Within DFT (LDA), RbNa₃F₄ (#74) (ordered, space group Imma, 50% unlike pairs) (remark: doubtful: it includes the strain energy of another functional's geometry) is found to have an energy relative to the Cmmm order of 73.42 meV/atom.